When the Si-on-C substitutional center near the interface of SiO2 with the polar basal planes of 4H-SiC (0.4 Å into 4H-SiC from interface 2 (C face, (000-1), 4H-SiC/SiO2), site bonded to 4 Si) is calculated with HSE06 hybrid DFT (remark: one site in one model; one charge is only metastable; includes a wider rearrangement of the stack; this method missed its lab check; includes rebonding), the fixed-geometry +2 → +1 level above the valence-band edge of 4H-SiC is 1.61 eV, the energy gained by relaxing the defect in charge state +1 from the geometry of charge state +2 is 2.66 eV and the ΔQ (+2/+1) is 12.0 amu^½ Å.